Computed values

Cd replacing Al (Cd_Al) in TaCu2Al (space group P4mm, tetragonal) (1 of 8 replaced) was studied in optPBE-vdW, where its substitution energy equals 1.40 eV.
Within MACE-MPA-0 (machine-learned potential), As substituting for Bi in USbBi (space group P4/nmm) (1 in 8) is found to have a substitution energy of -0.38 eV.
Within SCAN, Se replacing P (Se_P) (next to 6 Hf and 3 Os) in HfOsP (space group P31m, trigonal) (1 of 9 replaced) (remark: doubtful: it includes the strain energy of another functional's geometry) is found to have a substitution energy of 2.05 eV.
Within rev-vdW-DF2, As replacing P (As_P) in TaPO5 (space group P4/nmm, tetragonal) (1 of 8 replaced) (remark: doubtful: it includes the strain energy of another functional's geometry) is found to have a substitution energy of 4.40 eV.
Within PET-OMat-S (machine-learned potential), Sr replacing Yb (Sr_Yb) in MgYbGa4 (space group P-6m2, hexagonal) (1 of 6 replaced) is found to have a substitution energy of 0.32 eV.
Within DFT-PBEsol, Pt replacing Cu (Pt_Cu) (site 2 of 2) in SrCu (space group P63/mmc, hexagonal) (1 of 16 replaced) (remark: doubtful) is found to have a substitution energy of -1.49 eV.
In replacing vanadium (In_V) (6-fold site) in V3B2 (space group P4/mbm, tetragonal) (1 of 18 replaced) was studied in DFT-HSE06, where its substitution energy equals 5.42 eV.
Within optB86b-vdW, Cu replacing Ta (Cu_Ta) in lanthanum tantalate (space group Cmc21, orthorhombic) (1 of 4 replaced) (remark: doubtful: it includes the strain energy of another functional's geometry) is found to have a substitution energy of 11.57 eV.